Computed values

compound	space group	method	volumetric swelling on lithium uptake [%]	V_avg for Li intercalation [V]	energy of the Li-filled structure relative to competing phases [meV per atom]	lithium atoms accommodated per host formula unit	average binding energy of interstitial Li [eV]
manganese tin oxide MnSn₂O₆	No. 136	r²SCAN+U	10.5	2.68	84	1	2.68
fresnoite-type K₂V₃O₈	-	r²SCAN+U	-1.4	1.74	98	2	1.74